According to PET-MAD-S 1.6 (machine-learned potential), Ca2AsCl (P4/mmm, No. 123) has a Hill shear modulus of 33.74 GPa, an isotropic Young's modulus in the Voigt–Reuss–Hill (VRH) scheme of 80.49 GPa, an elastic constant C11 of 78.26 GPa, an elastic constant C12 of 26.74 GPa, an elastic constant C13 of 10.48 GPa and an elastic constant C33 of 149.4 GPa.

According to MACE-MPA-0 (machine-learned potential), CaNiPN (P4/nmm, No. 129) has a Hill shear modulus of 67.11 GPa, an isotropic Young's modulus in the Voigt–Reuss–Hill (VRH) scheme of 168.5 GPa, an elastic constant C11 of 181.1 GPa, an elastic constant C12 of 45.66 GPa, an elastic constant C13 of 90.27 GPa and an elastic constant C33 of 257.4 GPa.

At the MACE-MPA-0 (machine-learned potential) level, HfAg5 (P4/mmm) shows a K_0 of 87 GPa.

According to PBEsol, NbW2Au3 (P4/mmm) has an elastic constant C33 of 321.6 GPa, an elastic constant C44 of 133.5 GPa, a direction-averaged Drude plasma frequency of 6.741 eV, a free-carrier plasma energy in the ab plane of 7.431 eV, a mean ρ_0 × λ over crystal directions of 6.595 10⁻¹⁶ Ω m² and a ρλ perpendicular to the c-axis of 5.165 10⁻¹⁶ Ω m².

According to BEEF-vdW, LuCuGa (P63/mmc, No. 194) has a heat of formation of -0.5 eV/atom.

At the HSE06 level, Cu2Al2S3Te (C2, No. 5) shows a theoretical minimum direct energy gap of 2.400 eV.

According to PET-OMAD-S (machine-learned potential), In2GaN2As (P3m1) has a heat of formation of 0.1 eV/atom.

According to r2SCAN+SOC, LaMo2Si2C (P4/mmm, No. 123) (+2.4% uniaxial deformation along [110]) has an atomic volume of 17 A^3/atom.